a mean-field microkinetic model on r2SCAN+rVV10//rev-vdW-DF2 (worse than guessing on published processes) predicts that thermal ALD of NiSi on Ni/Si-terminated NiSi(010) (axes b < a < c) from NiCp2, then Si3H8 (doses: 10 Pa for 2 s then 100 Pa for 10 s, with 5 s purges) (remark: this model missed its lab check; growth from the precursor alone may be false; the model has no sink for the precursor's carbon, so any that stays limits growth; no growth of NiSi, with solid C favoured; that may be false, as this functional puts deposition too far uphill) has a net areal density of Ni atoms added per cycle at 300 °C of 0.00 atoms/nm², a net areal density of Si atoms added per cycle at 300 °C of 0.00 atoms/nm², a net areal density of Ni atoms added per cycle at 400 °C of 0.00 atoms/nm² and a net areal density of Si atoms added per cycle at 400 °C of 0.00 atoms/nm².